Q: What does DFT-r2SCAN give for tetragonal LaRhAsF (P4/nmm)?
A: The n(As 4s) per atom summed over filled states is 1.5, the occupied As 4s band center relative to the Fermi level is -12.02 eV, the n(As 4p) per atom summed over filled states is 3.5, the occupied As 4p band center relative to the Fermi level is -4.18 eV, the n(F 2p) per atom summed over filled states is 5.5 and the occupied F 2p band center relative to the Fermi level is -7.41 eV.

Task: estimate the r2SCAN+rVV10 result for monoclinic Ba6As2I3Cl (C2/m).
Answer: DOS at EF 0.39 per eV per atom

Task: estimate the DFT-r2SCAN result for Ag3VCl2F6 (C2/m).
Answer: n(F 2p) per atom summed over filled states 5.5 and occupied F 2p band center relative to the valence band maximum -4.86 eV

Task: estimate the r2SCAN+U result for orthorhombic CrPO4 (chromium orthophosphate) (Pnma).
Answer: electric field gradient (EFG) Vzz at chromium nuclei -5.09 ×10²¹ V/m², ηQ(Cr) 0.12, absolute value of eQV_zz/h at the chromium nucleus 18.5 MHz, highest Cr NQR frequency 9.26 MHz, electric field gradient (EFG) Vzz at phosphorus nuclei 2.84 ×10²¹ V/m² and ηQ(P) 0.95